Computed values

- thermal ALD of HfSi on Si-terminated HfSi(210) (axes b < c < a) from Hf(N(CH3)2)4, then SiH2I2, doses: 10 Pa for 2 s then 100 Pa for 10 s, with 5 s purges: a mean-field microkinetic model on rev-vdW-DF2 (worse than guessing on published processes) (remark: this model missed its lab check; growth from the precursor alone may be false; the model has no sink for the precursor's carbon, so any that stays limits growth; some by-products' volatility is assumed; saturation is unsure, as dense layers rebuild the surface; no growth of HfSi, with solid C favoured; that may be false, as this functional puts deposition too far uphill) net areal density of Hf atoms added per cycle at 100 °C 0.00 atoms/nm², net areal density of Si atoms added per cycle at 100 °C 0.00 atoms/nm², net areal density of Hf atoms added per cycle at 200 °C 0.011 atoms/nm², net areal density of Si atoms added per cycle at 200 °C 0.023 atoms/nm², net areal density of Hf atoms added per cycle at 400 °C 0.00 atoms/nm², net areal density of Si atoms added per cycle at 400 °C 0.00 atoms/nm²